PBEsol run on Ba2Pb4HfO8 in I4/mmm, tetragonal finished: formation enthalpy = -1.98 eV per atom
MACE-MPA-0 (machine-learned potential) run on SrEu2Ag6Si6 in Fmmm, orthorhombic finished: formation enthalpy = -0.34 eV per atom
r2SCAN run on ZrNiBi in F-43m, cubic finished: formation enthalpy = -0.37 eV per atom
MACE-MPA-0 (machine-learned potential) run on YNi2SiP in I4mm, tetragonal finished: formation enthalpy = -0.95 eV per atom